Y2Pd2Ge3 (space group Cmcm) was studied in DFT-r2SCAN, where its mean interband ε2 from 800 to 2500 nm equals 23.
the Mn-Fe-Co compound Mn6FeCo (space group P4/mmm, No. 123) was studied in DFT-r2SCAN, where its mean interband ε2 from 800 to 2500 nm equals 35.
yttrium tin carbide (Y7Sn3C2) (space group I4/mmm, No. 139) was studied in DFT-r2SCAN, where its mean interband ε2 from 800 to 2500 nm equals 16.
Within DFT-r2SCAN, barium palladium silicide (BaPdSi4) (space group C2/m, No. 12) is found to have a mean interband ε2 from 800 to 2500 nm of 24.
manganese gallium silicide (Mn2Ga2Si) (space group P-3m1, No. 164) was studied in DFT-r2SCAN, where its mean interband ε2 from 800 to 2500 nm equals 23.
Within DFT-r2SCAN, Ba2Cu3AgAs4 (space group P-4m2) is found to have a mean interband ε2 from 800 to 2500 nm of 18.
the Pt-Au-Zn compound PtAu5Zn6 (space group Immm, No. 71) was studied in DFT-r2SCAN, where its mean interband ε2 from 800 to 2500 nm equals 20.
the Cu-Au-Zn compound Cu6Au2Zn (space group C2/m, No. 12) was studied in DFT-r2SCAN, where its mean interband ε2 from 800 to 2500 nm equals 48.
the Ca-In-Ga compound Ca2In3Ga (space group P3m1, No. 156) was studied in DFT-r2SCAN, where its mean interband ε2 from 800 to 2500 nm equals 14.
strontium nickel rhodium carbide (Sr4NiRh2C5) (space group C2/m, No. 12) was studied in DFT-r2SCAN, where its mean interband ε2 from 800 to 2500 nm equals 14.
Within r2SCAN+rVV10, Ba2PtGaN (space group P21/m) is found to have a mean interband ε2 from 800 to 2500 nm of 8.0.
calcium zinc silicide (Ca3Zn2Si2) (space group C2/m, No. 12) was studied in DFT-r2SCAN, where its mean interband ε2 from 800 to 2500 nm equals 14.